* Ca7Ge6 (Pnma, no. 62): r²SCAN elastic constant C44 39.1 GPa, elastic constant C55 34.0 GPa, elastic constant C66 35.3 GPa
* MnPt3 (P6_3/mmc, no. 194): r²SCAN interband imaginary permittivity ε″ at 0.5 eV 69, interband imaginary permittivity ε″ at 0.75 eV 42, interband imaginary permittivity ε″ at 1 eV 40, interband imaginary permittivity ε″ at 1.25 eV 38, interband imaginary permittivity ε″ at 1.5 eV 26, interband imaginary permittivity ε″ at 2 eV 19
* Ba2Sr2Sb3 (C2/m): r²SCAN+rVV10 shifted to the HSE06 gap n∞ 2.95, high-frequency dielectric constant 8.71, n(589 nm) 3.60, birefringence in the long-wavelength limit 0.285, birefringence at a wavelength of 589 nm 0.145, threshold energy for direct absorption of 1 per micrometer 1.31 eV
* Mg4IrPt3 (P4/mmm), 193Ir Mössbauer spectrum: r²SCAN δIS (Ir, rel. to Ir metal) -0.49 mm/s
* CsRbPdCl4 (Pmmm, no. 47): r²SCAN+rVV10 n(Cs 5p) per atom summed over filled states 6.0, barycentre of the filled part of the Cs 5p band referenced to the valence band edge Ev -6.64 eV, n(Rb 4p) per atom summed over filled states 6.0, barycentre of the filled part of the Rb 4p band referenced to the valence band edge Ev -9.13 eV, n(Pd 4d) per atom summed over filled states 8.8, barycentre of the filled part of the Pd 4d band referenced to the valence band edge Ev -1.37 eV
* UScPo3 (Cmcm, no. 63): r²SCAN+rVV10 ΔHf -0.9 eV/atom
* CaCd2O3 (P-3m1, no. 164): r²SCAN hole effective mass in the ab plane 0.90 mₑ, hole mass parallel to the c-axis 1.9 mₑ
* CoV2O6 (C2/c): r²SCAN+U theoretical band-gap energy 2.4 eV
* Tc3Te4Cl (P-1, no. 2): r²SCAN+rVV10 theoretical band-gap energy 0.3 eV
* Zr2TaRh (P4/mmm): r²SCAN shear modulus 52.3 GPa, E 141 GPa, Poisson's ratio (μ) 0.35, crystallographic density Dx 10.2 g/cc, bulk modulus 156 GPa, universal anisotropic index 0.82
* UZr3N4 (P2/c, no. 13): r²SCAN 6d-projected local density of states at the Fermi level per eV per uranium atom 0.24, 5f-projected local density of states at the Fermi level per eV per uranium atom 1.97, 4d-projected local density of states at the Fermi level per eV per zirconium atom 0.49, 2p-projected local density of states at the Fermi level per eV per nitrogen atom 0.085
* Ba8Pt3Cu (R-3m, no. 166): r²SCAN+rVV10 average volume of barium atoms by Bader partitioning 45.9 Å3, average volume of platinum atoms by Bader partitioning 43.8 Å3, average volume of copper atoms by Bader partitioning 41.5 Å3
* NaLiAs2S4 (P1, no. 1): r²SCAN bulk/shear modulus ratio 1.79, compressional wave velocity 3.70 km s⁻¹, transverse sound velocity 2.09 km s⁻¹, vm 2.33 km s⁻¹, Debye temperature (ΘD) 248 K, minimum lattice thermal conductivity κ_min 0.56 W/m-K
* Cs2Rb3TlCl6 (C2/m): r²SCAN+rVV10 atomic volume 37 Å^3/atom
* La2MnAgC (P4/mmm): r²SCAN atomic volume 23 Å^3/atom
* Cd2P2Se6 (R-3, no. 148): r²SCAN+rVV10 splitting of the top two valence bands 0.25 eV